Computed values

formula	space group	functional	remark	ΔH_mix relative to Pb₃SnS₄ (R3̄m) and Pb₃SnTe₄ (R3̄m) [meV/atom]
ordered Pb₃SnTe₂.₅S₁.₅	No. 8	PET-MAD-S 1.6 (machine-learned potential)	doubtful: the cell and its end members may not have kept one structure	38.20